First-principles data

GGA-PBE predicts that TaHfWC3 (I4mm) has a resistivity times mean free path, ρλ (along c) of 17.85 10⁻¹⁶ Ω m².

GGA-PBE gives LaAu2Si2 (I4/mmm) a resistivity times mean free path, ρλ (along c) of 15.43 10⁻¹⁶ Ω m².